Crystal; Symmetry; System; Theory; Remark; Result
cubic RuSi2; Fm-3m; -; SevenNet-0 (machine-learned potential); -; "C11 113.0 GPa; C12 158.7 GPa; C44 -28.74 GPa"
tetragonal Ru2CoPt4Cu; P4/mmm; -; GGA-PBEsol; -; "C11 375.3 GPa; C12 234.3 GPa; C13 202.4 GPa; C33 382.2 GPa; C44 137.8 GPa; Poisson's ratio from the Hill-averaged bulk and shear moduli 0.308"
tetragonal KTl2TaSe4; I-42m; at the lattice parameters of RbTl2TaSe4; PET-OMat-S (machine-learned potential); -; "C11 40.55 GPa; C12 4.78 GPa; C13 7.02 GPa; C33 15.50 GPa; C44 0.66 GPa"
cubic MnIr2Ge; Fm-3m; -; GGA-PBEsol; doubtful: the cell is unstable against strain in DFT; "C11 195.1 GPa; C12 276.1 GPa; C44 101.5 GPa"
tetragonal Cu2CaGeTe4; I-4; -; MACE-MPA-0+D3(BJ) (machine-learned potential); -; "C11 46.63 GPa; C12 40.34 GPa; C13 41.15 GPa; C33 46.18 GPa; C44 -13.65 GPa"
rhombohedral ZrHf2SiC4; R3m; -; PET-OMat-S (machine-learned potential); -; "C11 362.7 GPa; C12 181.1 GPa; C13 135.3 GPa; C33 365.6 GPa; C44 -105.4 GPa"
MgPbZn2Se4; I-42m; -; MACE-MPA-0 (machine-learned potential); -; "C11 49.42 GPa; C12 35.20 GPa; C13 36.82 GPa; C33 53.45 GPa; C44 -1.10 GPa"
rhombohedral V2Nb2Ge3; R-3m; -; MACE-MPA-0 (machine-learned potential); -; "C11 72.21 GPa; C12 186.0 GPa; C13 86.98 GPa; C33 137.2 GPa; C44 8.97 GPa"